{"formula": "Si2S3", "sg": "R-3", "xc": "optB86b-vdW", "magnetic moment [μB/atom]": 0.00}
{"formula": "LiZn2Ta2F15", "sg": "P3c1", "xc": "DFT-HSE06", "calculated least direct gap [eV]": 7.42, "calculated band gap with spin-orbit coupling [eV]": 7.27}
{"formula": "Na3HI2", "sg": "C2/c", "xc": "r²SCAN+rVV10", "shear modulus [GPa]": 9, "Young's modulus [GPa]": 23}
{"formula": "InAs3O9", "sg": "P2_1/c", "xc": "derived from HSE06, and from the study of self-trapping (r²SCAN, with the carrier's self-interaction removed), with any spin-orbit correction", "calculated band gap, with any spin-orbit shift, less the depth of the self-trapped hole's level [eV]": 2.26}
{"formula": "GaVI3", "sg": "Cmcm", "xc": "r²SCAN+rVV10", "remark": "the magnetic order is undecided", "magnetic moment [μB/atom]": 0.60}
{"formula": "Mo7Se8", "sg": "P-1", "xc": "DFT-r2SCAN", "volume [Å³/atom]": 21.1}
{"formula": "Ca2Ir", "sg": "Fm-3m", "case": "(1 1 0) surface", "xc": "r²SCAN+rVV10", "surface energy [J/m2]": 0.90}
{"formula": "PdBi2", "sg": "Pa-3", "case": "(1 0 0) surface, slab: large", "xc": "DFT-r2SCAN", "adsorption energy of H by r2SCAN [eV]": 0.50, "adsorption energy of CO by r2SCAN [eV]": -0.32, "adsorption energy of H less that of CO by r2SCAN [eV]": 0.82}